Formula  Symmetry  Functional  Total magnetic moment per atom [μB/atom]
CdInLiTe4Zn  I-4, no. 82  HSE06 hybrid DFT  0.00
CaCoSi  P4/nmm, no. 129  r2SCAN meta-GGA  0.00
BiGa5P4  Pmn21, no. 31  r²SCAN+rVV10  0.00
SrZn2MoN4  I-42m  r2SCAN meta-GGA  0.00